First-principles data

Na4LiCe3Se8 (space group R-3m) was studied in hybrid DFT (HSE06), where its largest sphere-integrated Ce moment magnitude equals 1.00 μ_B.
amorphous Zr-Pt-P (35 at.% Pt and 15 at.% P, balance Zr) was studied in DFT (r2SCAN) (remark: a learned potential made the glass; the density missed its lab check), where its Young's modulus of elasticity equals 92.907 GPa, its mean coordination by solid-angle shells equals 11.485 and its mean bond length by solid-angle shells equals 2.975 Å.
Within r²SCAN+rVV10 with HSE06 band edges, I4/mmm Bi2O2Se(103) on F-43m CuBr(110) is found to have an Ec(Bi₂O₂Se) - Ec(CuBr) of -1.89 eV.
Within r²SCAN+rVV10 and r²SCAN, Sb₈Se₃S₉ (space group P1̄, No. 2) is found to have an effective mass of the hole polaron of 1.6 m_0.
KAg2IrBr8 (space group P-1) was studied in r²SCAN+rVV10, where its electric field gradient Vzz at Ag equals -1.59 ×10²¹ V/m².
Within DFT (r2SCAN), Ca₁₂AuZn₆ (space group Im3̄, No. 204) is found to have a size of the Zn NMR quadrupolar coupling CQ of 10.4 MHz and a highest ν_NQR(Zn) of 2.76 MHz.
LiPu₂N₃ (space group Immm, No. 71) was studied in DFT (r2SCAN), where its ΔEf equals -1.30 eV atom⁻¹.
Hole carriers in As₈Te₉ (space group R3̄m, No. 166) was studied in r²SCAN with spin–orbit coupling (remark: The undoped crystal's own electrons and holes change the coefficient by 10 μV/K or more up to 10¹⁹ per cm³ at 300 K, up to 10²⁰ at 600 K and up to 10²⁰ at 900 K, and the second set's often at heavier doping and lower temperature too. Those values, of which some even have their sign reversed, hang on the overlap, and on giving electrons and holes the same relaxation time. r2SCAN can close a real gap. HSE06 gives these bands no gap), where its Seebeck coefficient at 900 K and a carrier concentration of 1e+18 cm⁻³ equals -34 μV K⁻¹, its Seebeck coefficient at 900 K and a carrier concentration of 1e+19 cm⁻³ equals -29 μV K⁻¹ and its Seebeck coefficient at 900 K and a carrier concentration of 1e+20 cm⁻³ equals 24 μV K⁻¹.
The point defect Sc_Mg in magnesite (magnesium carbonate) (space group R3̄c, No. 167) (in the growth that favours it most) was studied in r²SCAN with HSE06 band edges, where its formation energy ΔEf with the Fermi level at the center of the bandgap equals 0.43 eV.
Within DFT (r2SCAN), Ca3TaN3 (space group Cmcm) is found to have an electron-polaron mass m_pol of 0.76 m_0.
Within DFT (r2SCAN), Ta₂Au (space group I4/mmm, No. 139) is found to have an electric field gradient Vzz at Au of -28.1 ×10²¹ V/m² and an EFG asymmetry parameter η at the Au site of 0.00.
ZnO (space group R3m) was studied in GW (G₀W₀@r²SCAN), where its calculated bandgap equals 3.02 eV. Experiment gives ZnO (wurtzite, P63mc) a band gap of 3.2 eV.
the tetragonal TaAs(001)/orthorhombic AlInN₂(010) [wurtzite (10-10)] interface was studied in r²SCAN+rVV10 (remark: this method failed a lab check: work of separation), where its W_sep equals 1.37 J m⁻².
Within r²SCAN+U, PbEuBr4 (space group R-3m) is found to have a Curie point temperature of 2.2 K, a magnetic transition temperature (MFA) of 4.5 K, a Weiss constant θ of 4.5 K and a bandwidth of the spin-wave dispersion of 0.49 meV.
the junction between Si₀.₄₃₇₅Ge₀.₄₆₈₇₅Sn₀.₀₉₃₇₅ and Ge, (001) orientation, at the in-plane lattice constant of Ge was studied in HSE06 with spin–orbit coupling (remark: the electron barrier from the first layer into the second missed its lab check), where its Ec(Ge) - Ec(Si₀.₄₃₇₅Ge₀.₄₆₈₇₅Sn₀.₀₉₃₇₅) equals 0.084 eV.
Within r²SCAN with spin–orbit coupling, Ti₂Mn₂Sn (space group Cmmm, No. 65) is found to have a Mn orbital magnetic moment (spin quantization axis along b) of 0.008 μ_B, a Sn orbital magnetic moment (spin quantization axis along b) of -0.008 μ_B, a Ti orbital magnetic moment (spin quantization axis along a) of -0.022 μ_B and a Mn orbital magnetic moment (spin quantization axis along a) of 0.009 μ_B.
The 197Au Mössbauer spectrum of ScAuSi (space group P63mc) was studied in DFT (r2SCAN), where its nuclear quadrupole splitting of Au equals 0.85 mm/s, its electric field gradient Vzz at Au equals 8.04 ×10²¹ V/m² and its EFG asymmetry parameter η at the Au site equals 0.00.
Cs₂Hg₂NiBr₈ (space group C2/m, No. 12) was studied in r²SCAN+U+rVV10, where its magnetic moment equals 0.00 μB per atom.
SrAg₂Au₄ (space group I4/mmm, No. 139) was studied in DFT (r2SCAN), where its electric field gradient Vzz at Ag equals -0.71 ×10²¹ V/m².
Within r²SCAN with spin–orbit coupling, NiRuIr₄ (space group Pmmm, No. 47) is found to have an orbital moment of Ni for c-axis magnetisation of 0.011 μ_B and a Ni orbital magnetic moment (spin quantization axis along b) of 0.008 μ_B.
Within r²SCAN+rVV10, HgZn₂Te₃ (space group Cc, No. 9) is found to have an rms displacement of Te along the a axis at 298 K of 0.117 Å, a root-mean-square displacement of tellurium atoms along b at 298 K of 0.116 Å and a 298 K rms displacement ⟨u_c²⟩^(1/2) of tellurium atoms of 0.118 Å.
Within r²SCAN shifted to the HSE06 gap, RbCl₂F₇ (space group P1̄, No. 2) is found to have a direct-transition absorption onset at α = 10 × 10⁴ cm⁻¹ of 5.81 eV.
Sn on Zn's site in chalcopyrite ZnSnN2 (space group I-42d) was studied in r²SCAN with HSE06 band edges (remark: further charges may be stable), where its (0/+) CTL above the VBM equals 1.17 eV.
Mg₂AgGe₂ (space group P4/mbm, No. 127) was studied in DFT (r2SCAN), where its daylight transmittance of a 10 nm film equals 32 %.